{"compound": "ordered CaNi2P0.5As1.5", "space_group": "P-4m2", "system": "Se on the P site (SeP), 1-in-4 replacement", "method": "HSE06", "near-Fermi-level density of states (DOS, window half-width ≈ 0.4 eV) [states/eV per atom]": 0.408}
{"compound": "ordered In0.5Ga0.5Te", "space_group": "P3m1", "method": "LDA", "computed min. direct gap [eV]": 0.172}
{"compound": "InAu4", "space_group": "C2/m", "system": "neutral In-on-Au antisite defect (InAu), 30-atom simulation cell, Au-rich chemical potentials", "method": "SCAN+rVV10", "remark": "doubtful: it includes the strain energy of another functional's geometry", "ΔEf [eV]": 0.30}
{"compound": "ordered ZrPdAgIn0.5Al0.5", "space_group": "P-4m2", "system": "Pb on the In site (PbIn), 1-in-4 replacement", "method": "PBEsol", "near-Fermi-level density of states (DOS, window half-width ≈ 0.4 eV) [states/eV per atom]": 0.383}
{"compound": "RbGeF2Cl", "space_group": "P21/m", "system": "O substituting for Cl, 1 in 6", "method": "DD-RSH-CAM", "computed HOMO-LUMO gap [eV]": 4.149, "net spin magnetisation per cell [μB]": 1, "largest local spin magnetic moment μ_spin [μB]": 0.196}
{"compound": "Ni2Si3", "space_group": "P63/mmc", "system": "Pt substituting for Ni, 1 in 12", "method": "OFR2", "remark": "doubtful: it includes the strain energy of another functional's geometry", "substitutional energy [eV]": -0.18}
{"compound": "ordered In0.5Ga1.5NAs", "space_group": "Pm", "system": "neutral In-on-As antisite defect (InAs) (next to 3 Ga and 1 In), 32 atoms/cell", "method": "r²SCAN", "near-Fermi-level density of states (DOS, window half-width ≈ 0.4 eV) [states/eV per atom]": 0.162}
{"compound": "Hf3Cr2C2N3", "space_group": "R3m", "method": "HSE06", "largest local spin magnetic moment μ_spin [μB]": 2.569}
{"compound": "BaIrO3", "space_group": "P63mc", "system": "(10-10) surface, 9.9 Å film", "method": "optB88-vdW", "near-Fermi-level density of states (DOS, window half-width ≈ 0.2 eV) [states/eV per atom]": 0.459}
{"compound": "CdO", "system": "(10-10) film, about 13 Å thick, with S for the outermost O", "method": "r²SCAN", "remark": "doubtful", "work function Φ [eV]": 5.56}
{"compound": "BeK4As2", "space_group": "R-3m", "method": "DD-RSH-CAM", "computed maximum bandgap in the neighbourhood of the Fermi energy [eV]": 2.213, "computed HOMO-LUMO gap [eV]": 2.213}
{"compound": "KGeNO(100) slab", "space_group": "Pca2_1", "system": "slab thickness = 8.6 Å", "method": "GAM", "remark": "doubtful: it includes the strain energy of another functional's geometry", "specific surface energy [J/m2]": 0.73}
{"compound": "ScPdP", "space_group": "Pnma", "system": "neutral Pd-on-P antisite, 24-atom cell, from the pure elements", "method": "HSE06", "remark": "doubtful: it includes the strain energy of another functional's geometry", "ΔEf [eV]": 2.45}
{"compound": "ordered TaCo6Al0.5Ga0.5", "space_group": "I4/mmm", "method": "r²SCAN", "near-Fermi-level density of states (DOS, window half-width ≈ 0.4 eV) [states/eV per atom]": 0.823, "spin polarisation near the Fermi level [%]": -74.01, "largest local spin magnetic moment μ_spin [μB]": 1.775}
{"compound": "Al8Pt", "space_group": "I4/mmm", "method": "HSE06", "near-Fermi-level density of states (DOS, window half-width ≈ 0.4 eV) [states/eV per atom]": 0.324}
{"compound": "Nb2Ta4C5", "space_group": "C2/m", "method": "r²SCAN+SOC", "near-Fermi-level density of states (DOS, window half-width ≈ 0.4 eV) [states/eV per atom]": 0.336}
{"compound": "TiZr2GeO8(100) slab", "space_group": "Cmmm", "system": "slab thickness = 9.9 Å", "method": "LDA", "electron affinity (EA) [eV]": 6.74}
{"compound": "La2AlSi", "space_group": "P21/m", "system": "(110) surface, 10.0 Å film", "method": "PBEsol", "specific surface energy [J/m2]": 1.22}
{"compound": "Zn2Y3Si4(001) slab", "space_group": "C2/m", "system": "slab thickness = 15.7 Å", "method": "PBEsol", "near-Fermi-level density of states (DOS, window half-width ≈ 0.2 eV) [states/eV per atom]": 0.361}
{"compound": "orthorhombic platinum silicide", "space_group": "Pnma", "system": "In on the Pt site (InPt), 1-in-16 replacement", "method": "PET-OMat-S (machine-learned potential)", "substitutional energy [eV]": 3.25}
{"compound": "Zn9CaSr2(100) slab", "space_group": "C2/m", "system": "slab thickness = 4.5 Å", "method": "r²SCAN+SOC", "remark": "doubtful: it includes the strain energy of another functional's geometry", "specific surface energy [J/m2]": 0.72}
{"compound": "ordered In0.4Al0.6P0.4As0.6(100) slab", "space_group": "C2", "system": "slab thickness = 4.5 Å", "method": "r²SCAN", "specific surface energy [J/m2]": 1.22}
{"compound": "ordered Au2Zn0.5Cd0.5SiSe4", "space_group": "Pm", "method": "PET-OMat-S+D3(BJ) (machine-learned potential)", "B0 [GPa]": 38}
{"compound": "In4Cs8SeCl19", "space_group": "I4/mmm", "method": "r²SCAN", "lattice constant a [Å]": 10.60, "c lattice constant [Å]": 20.89}
{"compound": "PdAu2Sn2", "space_group": "C2/c", "method": "r²SCAN", "closest atom–atom distance [Å]": 2.800}
{"compound": "C3Sn3Si2", "space_group": "Cm", "method": "HSE06", "remark": "doubtful: it includes the strain energy of another functional's geometry", "formation energy [eV per atom]": 0.62}
{"compound": "Al4PbV7C4", "space_group": "P-6m2", "system": "mid pair", "method": "r²SCAN", "remark": "doubtful: it includes the strain energy of another functional's geometry", "E_int of the pair (< 0 for attraction) [eV]": 0.151}
{"compound": "In2La5As", "space_group": "I4/mcm", "system": "neutral missing La atom (VLa) (14-fold site), 32 atoms per supercell, pure elements as reference", "method": "PBEsol", "ΔEf [eV]": 1.85}
{"compound": "PdNb(100) slab", "space_group": "C2/m", "system": "slab thickness = 18.1 Å", "method": "PBEsol", "near-Fermi-level density of states (DOS, window half-width ≈ 0.2 eV) [states/eV per atom]": 0.893}
{"compound": "Sn2Si4C3Ge3", "space_group": "P1", "system": "neutral missing C atom (VC) (next to 3 Si), 24 atoms per supercell, pure elements as reference", "method": "vdW-DF2", "remark": "doubtful: it includes the strain energy of another functional's geometry", "ΔEf [eV]": -1.45}
{"compound": "CsCl-type iron monoaluminide", "system": "Pt on the Al site (PtAl), 1-in-16 replacement", "method": "PBEsol", "lattice constant a [Å]": 2.851, "mean dopant–neighbour distance over the 8 closest atoms [Å]": 2.500, "atomic volume change ΔΩ/Ω0 [%]": 0.662}
{"compound": "Co2VMg", "space_group": "P4/mmm", "system": "neutral missing Mg atom (Va_{Mg}), 32 atoms/cell", "method": "r²SCAN", "remark": "doubtful", "mean outward relaxation of the nearest neighbours around the defect [Å]": -0.021, "largest displacement of a host atom [Å]": 0.122}